DFT results

gas-phase insertion Ru(CH3)Cp(CO)2 + SiCl2 → Ru(SiCl2CH3)Cp(CO)2 by ωB97X-D3(BJ) => length of the first reactant's ruthenium–carbon bond undergoing reaction 2.12 Å, MBO of the reacting Ru–C bond in reactant 1 0.94, atomic charge of Ru in the first reactant from Hirshfeld population analysis 0.33 e